Within r²SCAN+rVV10, the band of the Hf-O stretch of OH bonded to Hf (the 3rd highest in wavenumber of 3 such; one mode per cell) at the reacting site after the step O-Hf(C5H5)(OH)2* + H2O → O-Hf(OH)3* + CpH (earlier: HfCp(NMe2)3 binds at O-H and loses NMe2 as HNMe2, then H2O replaces the grafted group's NMe2 with OH, releasing HNMe2 (twice)) on alpha-cristobalite SiO2 (101) surface carrying 4.9 × 10¹⁴ single silanols/cm² (supercell cross-section 1.6 nm²) (remark: the product may have lower forms; less sure, as it couples to atoms that were held) is found to have an assigned motion's contribution to the vibrational band of 56 %.
The band of the Hf-Cl stretch of Cl bonded to Hf (mixed with the Hf-N stretch of NH2 bonded to Hf and Si; one mode per cell) at the reacting site after the step N-H* + HfCl4 → N-HfCl3* + HCl on amorphous Si3N4 with 4.3 NH2 and 4.3 NH per nm² (1.2 nm² cell) was studied in r²SCAN+rVV10 (remark: one small patch, and a learned potential made the glass; the product may have lower forms; less sure, as it couples to atoms that were held), where its assigned motion's contribution to the vibrational band equals 48 %.